First-principles data

When Cu2InGaSe2S2 [Fmm2] is calculated with PET-OMat-S (machine-learned potential), the Voigt–Reuss–Hill shear modulus is 26.50 GPa, the polycrystalline Young's modulus (Hill) is 69.69 GPa, the maximum zone-centre vibrational frequency of the computational cell is 304.9 cm⁻¹, the ΔE_mix vs. I-42m Cu2InGaS4 and I-42m Cu2InGaSe4 is 6.728 meV/atom, the isotropic Poisson ratio (VRH) is 0.315 and the polycrystalline P-wave velocity is 4.421 km/s. We ran SevenNet-l3i5 (machine-learned potential) on ordered Mo0.25W0.75O2 [Pm-3m] and found that its Voigt–Reuss–Hill shear modulus is 53.87 GPa, its polycrystalline Young's modulus (Hill) is 152.8 GPa, its maximum zone-centre vibrational frequency of the computational cell is 642.9 cm⁻¹, its isotropic Poisson ratio (VRH) is 0.418, its polycrystalline P-wave velocity is 6.270 km/s and its polycrystalline transverse sound velocity is 2.349 km/s. We ran MACE-MPA-0 (machine-learned potential) on Nb5Ag [Cmmm] and found that its Voigt–Reuss–Hill shear modulus is 39.78 GPa, its polycrystalline Young's modulus (Hill) is 109.9 GPa, its isotropic Poisson ratio (VRH) is 0.381, its polycrystalline P-wave velocity is 4.862 km/s, its polycrystalline transverse sound velocity is 2.130 km/s and its elastic Debye temperature θD is 272.9 K. We ran PET-OMAD-S (machine-learned potential) on RbKCd2As2 [P4mm] and found that its Voigt–Reuss–Hill shear modulus is 15.24 GPa, its polycrystalline Young's modulus (Hill) is 37.92 GPa, its elastic constant C11 is 59.39 GPa, its elastic constant C12 is 10.74 GPa, its elastic constant C13 is 13.69 GPa and its elastic constant C33 is 33.72 GPa. When TaW4Mo [Cmm2] is calculated with EAM (force field), the Voigt–Reuss–Hill shear modulus is 131.9 GPa, the polycrystalline Young's modulus (Hill) is 342.3 GPa, the isotropic Poisson ratio (VRH) is 0.297, the polycrystalline P-wave velocity is 5.127 km/s, the polycrystalline transverse sound velocity is 2.755 km/s and the elastic Debye temperature θD is 362.6 K. We ran MACE-MPA-0 (machine-learned potential) on ScZnRhO4 [Imma] and found that its Voigt–Reuss–Hill shear modulus is 49.61 GPa, its polycrystalline Young's modulus (Hill) is 134.5 GPa, its isotropic Poisson ratio (VRH) is 0.356, its polycrystalline P-wave velocity is 6.296 km/s, its polycrystalline transverse sound velocity is 2.980 km/s and its elastic Debye temperature θD is 438.8 K. When HfAgCu [P4/nmm] is calculated with PET-OMat-S (machine-learned potential), the Voigt–Reuss–Hill shear modulus is 21.42 GPa, the polycrystalline Young's modulus (Hill) is 60.83 GPa, the elastic constant C11 is 133.3 GPa, the elastic constant C12 is 132.3 GPa, the elastic constant C13 is 106.0 GPa and the elastic constant C33 is 183.5 GPa. We ran PET-MAD-S 1.6 (machine-learned potential) on Hg3SSe2 [P31m] and found that its Voigt–Reuss–Hill shear modulus is 13.05 GPa, its polycrystalline Young's modulus (Hill) is 35.95 GPa, its elastic constant C11 is 66.73 GPa, its elastic constant C12 is 42.55 GPa, its elastic constant C13 is 34.93 GPa and its elastic constant C33 is 81.71 GPa. When CdHgZn2Te3Se [Cm] is calculated with GGA-PBEsol, the Voigt–Reuss–Hill shear modulus is 17.90 GPa, the polycrystalline Young's modulus (Hill) is 47.70 GPa, the maximum zone-centre vibrational frequency of the computational cell is 195.8 cm⁻¹, the ΔE_mix vs. Cm CdHgZn2Te4 and Cm CdHgZn2Se4 is 8.511 meV/atom, the isotropic Poisson ratio (VRH) is 0.333 and the polycrystalline P-wave velocity is 3.351 km/s. When Nb4RuAlC2 [P-6m2] is calculated with PET-OMat-S (machine-learned potential), the Voigt–Reuss–Hill shear modulus is 95.31 GPa, the polycrystalline Young's modulus (Hill) is 245.9 GPa, the elastic constant C11 is 337.8 GPa, the elastic constant C12 is 114.5 GPa, the elastic constant C13 is 132.7 GPa and the elastic constant C33 is 320.8 GPa. When RbInO2 [R3m] is calculated with GGA-PBEsol, the Voigt–Reuss–Hill shear modulus is 41.74 GPa, the polycrystalline Young's modulus (Hill) is 108.8 GPa, the elastic constant C11 is 176.2 GPa, the elastic constant C12 is 70.55 GPa and the elastic constant C13 is 37.91 GPa. When Al3P2Sb [Imm2] is calculated with r²SCAN, the Voigt–Reuss–Hill shear modulus is 44.43 GPa, the polycrystalline Young's modulus (Hill) is 111.7 GPa, the isotropic Poisson ratio (VRH) is 0.257, the hardness (Vickers, empirical estimate) is 6.709 GPa and the polycrystalline P-wave velocity is 6.553 km/s. We ran MACE-MPA-0 (machine-learned potential) on BaIr2Ni [R3m] and found that its Voigt–Reuss–Hill shear modulus is 31.04 GPa, its polycrystalline Young's modulus (Hill) is 83.28 GPa, its elastic constant C11 is 216.2 GPa, its elastic constant C12 is 99.80 GPa, its elastic constant C13 is 25.61 GPa and its elastic constant C33 is 119.0 GPa. When GaAlPBi [P3m1] is calculated with PET-OMat-S (machine-learned potential), the Voigt–Reuss–Hill shear modulus is 21.30 GPa, the polycrystalline Young's modulus (Hill) is 55.71 GPa, the elastic constant C11 is 84.41 GPa, the elastic constant C12 is 34.74 GPa, the elastic constant C13 is 24.37 GPa and the elastic constant C33 is 99.41 GPa. We ran PET-OMat-S (machine-learned potential) on Zr3C2As [P63/mmc] and found that its Voigt–Reuss–Hill shear modulus is 109.9 GPa, its polycrystalline Young's modulus (Hill) is 272.1 GPa, its elastic constant C11 is 297.5 GPa, its elastic constant C12 is 93.69 GPa, its elastic constant C13 is 120.3 GPa and its elastic constant C33 is 299.5 GPa. We ran PET-OMat-S (machine-learned potential) on PbSiS2Se2 [C2] and found that its Voigt–Reuss–Hill shear modulus is 6.60 GPa, its polycrystalline Young's modulus (Hill) is 16.45 GPa, its isotropic Poisson ratio (VRH) is 0.247, its polycrystalline P-wave velocity is 2.190 km/s, its polycrystalline transverse sound velocity is 1.270 km/s and its elastic Debye temperature θD is 133.6 K. We ran MACE-MPA-0 (machine-learned potential) on BiSbIn2O6 [Pmn21] and found that its Voigt–Reuss–Hill shear modulus is 48.81 GPa, its polycrystalline Young's modulus (Hill) is 128.5 GPa, its maximum zone-centre vibrational frequency of the computational cell is 535.9 cm⁻¹, its ΔE_mix vs. Pnma BiInO3 and Pnma SbInO3 is 2.778 meV/atom, its isotropic Poisson ratio (VRH) is 0.316 and its polycrystalline P-wave velocity is 4.843 km/s. We ran PET-OMAD-S (machine-learned potential) on B2 RhY and found that its Voigt–Reuss–Hill shear modulus is 31.32 GPa, its polycrystalline Young's modulus (Hill) is 85.85 GPa, its elastic constant C11 is 142.4 GPa, its elastic constant C12 is 94.40 GPa, its elastic constant C44 is 37.42 GPa and its isotropic Poisson ratio (VRH) is 0.370. We ran PET-OMat-S (machine-learned potential) on RbScGeBr6 [P312] and found that its Voigt–Reuss–Hill shear modulus is 4.56 GPa, its polycrystalline Young's modulus (Hill) is 12.12 GPa, its elastic constant C11 is 25.75 GPa, its elastic constant C12 is 14.53 GPa, its elastic constant C13 is 7.99 GPa and its elastic constant C33 is 10.40 GPa. When SnPb4S2Te3 [Cm] is calculated with SevenNet-0 (machine-learned potential), the Voigt–Reuss–Hill shear modulus is 9.60 GPa, the polycrystalline Young's modulus (Hill) is 26.03 GPa, the isotropic Poisson ratio (VRH) is 0.356, the polycrystalline P-wave velocity is 2.422 km/s, the polycrystalline transverse sound velocity is 1.145 km/s and the elastic Debye temperature θD is 121.3 K. When Rh7Ga [Fm-3m] is calculated with GGA-PBEsol, the Voigt–Reuss–Hill shear modulus is 140.4 GPa, the polycrystalline Young's modulus (Hill) is 359.7 GPa, the elastic constant C11 is 403.0 GPa, the elastic constant C12 is 208.9 GPa, the elastic constant C44 is 179.8 GPa and the isotropic Poisson ratio (VRH) is 0.281. We ran PET-OMat-S (machine-learned potential) on K2HgTe [Fm-3m] and found that its Voigt–Reuss–Hill shear modulus is 9.18 GPa, its polycrystalline Young's modulus (Hill) is 22.68 GPa, its elastic constant C11 is 24.76 GPa, its elastic constant C12 is 9.04 GPa, its elastic constant C44 is 10.19 GPa and its isotropic Poisson ratio (VRH) is 0.235. We ran PET-OMAD-S+D3(BJ) (machine-learned potential) on MgTiRhTl [F-43m] and found that its Voigt–Reuss–Hill shear modulus is 23.49 GPa, its polycrystalline Young's modulus (Hill) is 66.72 GPa, its elastic constant C11 is 148.4 GPa, its elastic constant C12 is 133.9 GPa, its elastic constant C44 is 48.87 GPa and its isotropic Poisson ratio (VRH) is 0.420. We ran PET-MAD-S 1.6 (machine-learned potential) on HfTaW [Imma] and found that its Voigt–Reuss–Hill shear modulus is 96.02 GPa, its polycrystalline Young's modulus (Hill) is 244.8 GPa, its isotropic Poisson ratio (VRH) is 0.275, its polycrystalline P-wave velocity is 4.429 km/s, its polycrystalline transverse sound velocity is 2.469 km/s and its elastic Debye temperature θD is 306.2 K. When CaZnO2 [Pnma] is calculated with PET-OMAD-S (machine-learned potential), the Voigt–Reuss–Hill shear modulus is 59.90 GPa, the polycrystalline Young's modulus (Hill) is 151.9 GPa, the maximum zone-centre vibrational frequency of the computational cell is 603.2 cm⁻¹, the isotropic Poisson ratio (VRH) is 0.268, the polycrystalline P-wave velocity is 6.235 km/s and the polycrystalline transverse sound velocity is 3.510 km/s. We ran PET-OMat-S (machine-learned potential) on LaRuRh [Imma] and found that its Voigt–Reuss–Hill shear modulus is 42.53 GPa, its polycrystalline Young's modulus (Hill) is 115.3 GPa, its isotropic Poisson ratio (VRH) is 0.355, its polycrystalline P-wave velocity is 4.366 km/s, its polycrystalline transverse sound velocity is 2.069 km/s and its elastic Debye temperature θD is 259.3 K. We ran MACE-MPA-0+D3(BJ) (machine-learned potential) on Ba4Tl3InBi2As2 [Cm] and found that its Voigt–Reuss–Hill shear modulus is 17.53 GPa, its polycrystalline Young's modulus (Hill) is 44.43 GPa, its maximum zone-centre vibrational frequency of the computational cell is 125.8 cm⁻¹, its ΔE_mix vs. Cm Ba4Tl3InAs4 and Cm Ba4Tl3InBi4 is 14.35 meV/atom, its isotropic Poisson ratio (VRH) is 0.268 and its polycrystalline P-wave velocity is 2.792 km/s. We ran PET-OMat-S (machine-learned potential) on Sr2PdAl3 [P-6m2] and found that its Voigt–Reuss–Hill shear modulus is 20.26 GPa, its polycrystalline Young's modulus (Hill) is 52.12 GPa, its elastic constant C11 is 87.61 GPa, its elastic constant C12 is 41.33 GPa, its elastic constant C13 is 30.05 GPa and its elastic constant C33 is 36.16 GPa. We ran GGA-PBEsol on OsSbS [P21/c] and found that its Voigt–Reuss–Hill shear modulus is 105.3 GPa, its polycrystalline Young's modulus (Hill) is 261.0 GPa, its isotropic Poisson ratio (VRH) is 0.240, its polycrystalline P-wave velocity is 5.444 km/s and its polycrystalline transverse sound velocity is 3.186 km/s. When NiAlGe [P4/nmm] is calculated with MACE-MPA-0 (machine-learned potential), the Voigt–Reuss–Hill shear modulus is 44.72 GPa, the polycrystalline Young's modulus (Hill) is 118.5 GPa, the elastic constant C11 is 176.6 GPa, the elastic constant C12 is 47.87 GPa, the elastic constant C13 is 90.93 GPa and the elastic constant C33 is 238.3 GPa. When Na3TaSe2S2 [Fmm2] is calculated with HSE, the Voigt–Reuss–Hill shear modulus is 6.10 GPa, the polycrystalline Young's modulus (Hill) is 16.74 GPa, the maximum zone-centre vibrational frequency of the computational cell is 422.1 cm⁻¹, the ΔE_mix vs. I-42m Na3TaS4 and I-42m Na3TaSe4 is 1.132 meV/atom, the isotropic Poisson ratio (VRH) is 0.371 and the polycrystalline P-wave velocity is 3.041 km/s. When TiMnRhPb [F-43m] is calculated with HSE, the Voigt–Reuss–Hill shear modulus is 98.25 GPa, the polycrystalline Young's modulus (Hill) is 250.7 GPa, the elastic constant C11 is 297.9 GPa, the elastic constant C12 is 130.5 GPa, the elastic constant C44 is 109.4 GPa and the isotropic Poisson ratio (VRH) is 0.276.